Calculated properties

According to HSE06 on r²SCAN geometries, a Zn atom (bonded to 4 O; 3.92 Å from the defect) at an O vacancy with two H 4.1 and 4.2 Å away (charge 0; as two H on metals; the missing O was bonded to 4 In; the metals nearest to the vacant site are In at 2.3 Å, In at 2.6 Å, In at 2.6 Å, In at 2.8 Å and Zn at 3.0 Å) in In-Zn-O in the amorphous phase (In:Zn at. ratio 1:2) (remark: such values missed their lab check; a learned potential made the glass; the sign means little, as η is near 1) has a QCC C_Q for Zn-67 of 15.9 MHz. At the DFT-r2SCAN level, a Zn atom (bonded to 4 O at 1.95 to 2.04 Å) in Ga-Zn-O in the amorphous phase (Ga:Zn at. ratio 1:2) (quenched, defect-free, sample ID 4) (remark: such values missed their lab check; a learned potential made the glass) shows a QCC C_Q for Zn-67 of -16.0 MHz and an EFG asymmetry parameter η of 0.65.